Computed values

r2SCAN+rVV10 gives Cu₂CdSnTe₂S₂ (Fmm2, no. 42) a B0 of 61 GPa. HSEsol gives Ca3MoO6 (P21/c) a computed minimum direct band gap of 4.13 eV, a computed energy gap including spin-orbit interaction of 3.90 eV, a ρ of 4.17 g/cc and an energy relative to the most stable decomposition products of 13 meV per atom. DFT-r2SCAN predicts that SrCuBi (P6₃/mmc, no. 194) has a computed Eg of 0.00 eV. TASK predicts that platinum disulfide (R-3m, no. 166) has a computed difference between the minimum direct gap and the fundamental gap with the TASK functional of 0.18 eV. DFT-r2SCAN predicts that PaZrTc₂ (Fm-3m, no. 225) has a magnetic moment per atom of 0.00 μB/atom. DFT-r2SCAN predicts that La₃Bi₂Te (Immm, no. 71) has an energy width ΔE of the transparent range above the lowest plasmon resonance of 0.37 eV, a width of the photon-energy interval showing hyperbolic behaviour of 0.00 eV, a chroma C* of 1, a L* of 66, a colour coordinate a* of 0.00 and a b* of -1. DFT-r2SCAN predicts that Al₇BN₈ (Cm, no. 8) has an ε∞ of 4.34, a minimum optical phonon frequency at q = 0 of 241 cm⁻¹, a highest Γ-point phonon frequency including LO–TO splitting of 959 cm⁻¹ and an average polar-mode frequency ⟨ω⟩ of 566 cm⁻¹. DFT-HSE06 gives ordered Sc₁.₅In₀.₅N (P6₃/mmc, no. 194) (temperature: 900) (remark: without scattering by electrons; metallic, and in good metals electrons carry most of the heat; the lattice part leaves out scattering by electrons, so may be too high) a phonon thermal conductivity in the direction of highest conductivity at 900 K from HSE06 Boltzmann transport calculations of 5.00 W m⁻¹ K⁻¹, a directionally averaged lattice thermal conductivity κL of the isotopically pure crystal at 900 K from the HSE06 phonon BTE of 4.11 W m⁻¹ K⁻¹, an aa component of the lattice thermal conductivity tensor at 900 K (phonon Boltzmann equation, DFT-HSE06) of 5.00 W m⁻¹ K⁻¹, a lattice thermal conductivity κb at 900 K from HSE06 BTE calculations of 5.00 W m⁻¹ K⁻¹ and a c-axis lattice thermal conductivity at 900 K from the Boltzmann transport equation with HSE06 of 2.31 W m⁻¹ K⁻¹.